Simulation summary

* amorphous InGaZnO4 with a low mass density of 5.24 g cm⁻³, O atom (neighbours Ga at 1.85 Å (which has 4 O), Ga at 1.91 Å (5 O), Ga at 1.92 Å (4 O)), non-defective cell, melt-quench realization 2: r2SCAN (remark: not checked against measurements; a learned potential made the glass) initial-state O 1s binding-energy shift (relative to its element's mean in the defect-free film) 0.47 eV